Computed values

| crystal | system | method | remark | Fermi level above the valence band edge [eV] | rise of the absorption edge [eV] | optical effective mass of the electrons [m_e] | unscreened plasma energy [eV] |
|---|---|---|---|---|---|---|---|
| β-Ga2O3 (C2/m) with Ge on 1.67% of the Ga sites (6.3×10²⁰ cm⁻³) | periodic array of neutral dopants, site beside 4 O, at the undoped r2SCAN lattice, site symmetry m, no spin-orbit coupling | LAK on r2SCAN geometries | the same calculation in HSE06 missed its lab check; another form is close in energy, and other methods may prefer it | 4.012 | 0.776 | 0.394 | 1.49 |